Simulation summary

gaseous Mg(NH2)(NEt2), name: amido(diethylamido)magnesium by G0W0@ωB97X-D3(BJ)//ωB97X-D3(BJ) (remark: not checked against measurements) → vertical ionization energy from occupied level 2 (counted from the HOMO, degenerate levels as one) 8.7 eV, vertical ionization energy from occupied level 3 (counted from the HOMO, degenerate levels as one) 10.6 eV, vertical ionization energy from occupied level 4 (counted from the HOMO, degenerate levels as one) 11.9 eV, vertical ionization energy from occupied level 5 (counted from the HOMO, degenerate levels as one) 12.2 eV, vertical ionization energy from occupied level 6 (counted from the HOMO, degenerate levels as one) 12.4 eV, vertical ionization energy from occupied level 7 (counted from the HOMO, degenerate levels as one) 13.0 eV
gaseous SbCl2(OtBu), name: (tert-butoxo)dichloroantimony by G0W0@ωB97X-D3(BJ)//ωB97X-D3(BJ) (remark: not checked against measurements) → vertical ionization energy from occupied level 2 (counted from the HOMO, degenerate levels as one) 10.8 eV, vertical ionization energy from occupied level 3 (counted from the HOMO, degenerate levels as one) 11.4 eV, vertical ionization energy from occupied level 4 (counted from the HOMO, degenerate levels as one) 11.7 eV, vertical ionization energy from occupied level 5 (counted from the HOMO, degenerate levels as one) 12.1 eV, vertical ionization energy from occupied level 6 (counted from the HOMO, degenerate levels as one) 12.5 eV, vertical ionization energy from occupied level 7 (counted from the HOMO, degenerate levels as one) 12.7 eV
gaseous GaCl2(OH), name: dichloro(hydroxo)gallium by G0W0@ωB97X-D3(BJ)//ωB97X-D3(BJ) (remark: not checked against measurements) → vertical ionization energy from occupied level 2 (counted from the HOMO, degenerate levels as one) 12.3 eV, vertical ionization energy from occupied level 3 (counted from the HOMO, degenerate levels as one) 12.3 eV, vertical ionization energy from occupied level 4 (counted from the HOMO, degenerate levels as one) 13.1 eV, vertical ionization energy from occupied level 5 (counted from the HOMO, degenerate levels as one) 13.1 eV, vertical ionization energy from occupied level 6 (counted from the HOMO, degenerate levels as one) 13.8 eV, vertical ionization energy from occupied level 7 (counted from the HOMO, degenerate levels as one) 15.5 eV
gaseous GaCl2(OSiH3), name: dichloro(siloxo)gallium by G0W0@ωB97X-D3(BJ)//ωB97X-D3(BJ) (remark: not checked against measurements) → vertical ionization energy from occupied level 2 (counted from the HOMO, degenerate levels as one) 12.3 eV, vertical ionization energy from occupied level 3 (counted from the HOMO, degenerate levels as one) 12.5 eV, vertical ionization energy from occupied level 4 (counted from the HOMO, degenerate levels as one) 12.8 eV, vertical ionization energy from occupied level 5 (counted from the HOMO, degenerate levels as one) 13.3 eV, vertical ionization energy from occupied level 6 (counted from the HOMO, degenerate levels as one) 14.0 eV, vertical ionization energy from occupied level 7 (counted from the HOMO, degenerate levels as one) 14.4 eV
gaseous Ga(iPr), name: isopropylgallium by G0W0@ωB97X-D3(BJ)//ωB97X-D3(BJ) (remark: not checked against measurements) → vertical ionization energy from occupied level 2 (counted from the HOMO, degenerate levels as one) 11.9 eV, vertical ionization energy from occupied level 3 (counted from the HOMO, degenerate levels as one) 12.0 eV, vertical ionization energy from occupied level 4 (counted from the HOMO, degenerate levels as one) 13.6 eV, vertical ionization energy from occupied level 5 (counted from the HOMO, degenerate levels as one) 14.0 eV, vertical ionization energy from occupied level 6 (counted from the HOMO, degenerate levels as one) 15.1 eV, vertical ionization energy from occupied level 7 (counted from the HOMO, degenerate levels as one) 15.4 eV
gaseous Ga(NEt2), name: (diethylamido)gallium by G0W0@ωB97X-D3(BJ)//ωB97X-D3(BJ) (remark: not checked against measurements) → vertical ionization energy from occupied level 2 (counted from the HOMO, degenerate levels as one) 8.4 eV, vertical ionization energy from occupied level 3 (counted from the HOMO, degenerate levels as one) 12.1 eV, vertical ionization energy from occupied level 4 (counted from the HOMO, degenerate levels as one) 12.5 eV, vertical ionization energy from occupied level 5 (counted from the HOMO, degenerate levels as one) 13.2 eV, vertical ionization energy from occupied level 6 (counted from the HOMO, degenerate levels as one) 14.0 eV, vertical ionization energy from occupied level 7 (counted from the HOMO, degenerate levels as one) 14.8 eV
gaseous Zn(OEt)2, name: diethoxozinc by G0W0@ωB97X-D3(BJ)//ωB97X-D3(BJ) (remark: not checked against measurements) → vertical ionization energy from occupied level 2 (counted from the HOMO, degenerate levels as one) 10.3 eV, vertical ionization energy from occupied level 3 (counted from the HOMO, degenerate levels as one) 10.7 eV, vertical ionization energy from occupied level 4 (counted from the HOMO, degenerate levels as one) 13.3 eV, vertical ionization energy from occupied level 5 (counted from the HOMO, degenerate levels as one) 13.5 eV, vertical ionization energy from occupied level 6 (counted from the HOMO, degenerate levels as one) 14.1 eV, vertical ionization energy from occupied level 7 (counted from the HOMO, degenerate levels as one) 14.4 eV
gaseous AlH2(OSiH3), name: dihydrido(siloxo)aluminium by G0W0@ωB97X-D3(BJ)//ωB97X-D3(BJ) (remark: not checked against measurements) → vertical ionization energy from occupied level 2 (counted from the HOMO, degenerate levels as one) 11.7 eV, vertical ionization energy from occupied level 3 (counted from the HOMO, degenerate levels as one) 12.1 eV, vertical ionization energy from occupied level 4 (counted from the HOMO, degenerate levels as one) 13.5 eV, vertical ionization energy from occupied level 5 (counted from the HOMO, degenerate levels as one) 13.9 eV, vertical ionization energy from occupied level 6 (counted from the HOMO, degenerate levels as one) 15.7 eV, vertical ionization energy from occupied level 7 (counted from the HOMO, degenerate levels as one) 18.8 eV